First-principles data

We ran PBEsol on TiHfN2 (space group No. 187) (remark: doubtful: it includes the strain energy of another functional's geometry) and found that its ΔE_f is -2.1 eV atom⁻¹.
When WMoS2Se2 (space group Pm) is calculated with rev-vdW-DF2, the ΔE_f is -0.8 eV atom⁻¹.
When a sheet of MoReS4 (space group Pmma) (1 layer) is calculated with PBE+D3(BJ), the ΔE_f is -0.6 eV atom⁻¹.
When a 2D form of Ga3In3S2Se4 (space group No. 8) (layer number N = 1) is calculated with rev-vdW-DF2, the ΔE_f is -0.5 eV atom⁻¹.
We ran SevenNet-l3i5+D3(BJ) (machine-learned potential) on In3Sc2YN6 (space group No. 12) and found that its ΔE_f is -0.9 eV atom⁻¹.
When a 2D form of SbGaSe2Te (space group No. 160) (layer number N = 1) is calculated with PET-MAD-S 1.6 (machine-learned potential) (remark: doubtful: it includes the strain energy of another functional's geometry), the ΔE_f is -0.3 eV atom⁻¹.
We ran PET-OMat-S (machine-learned potential) on Sn2S3Se (space group No. 6) (remark: doubtful: it includes the strain energy of another functional's geometry) and found that its ΔE_f is -0.4 eV atom⁻¹.
We ran MACE-MPA-0 (machine-learned potential) on B1 InN and found that its ΔE_f is 0.3 eV atom⁻¹. When InN (P63mc) is measured, the formation enthalpy is -4.1 kcal/mol, or -0.0889 eV/atom (298.15 K).